Computed values

HSE06 hybrid DFT run on Al2La5Sn (I4/mcm, no. 140), neutral aluminum-on-tin antisite, calculated in a cell of 32 atoms finished: mean density of states in a window of roughly ±0.4 eV centred on EF = 0.812 states/eV per atom